Calculated properties

c-BN, N-site vacancy, charge +1 / r²SCAN (remark: such values missed their lab check, which had only other elements) / initial-state B 1s binding-energy shift from the perfect crystal (mean over 4 atoms 1.7 Å from the defect's centre): 1.06 eV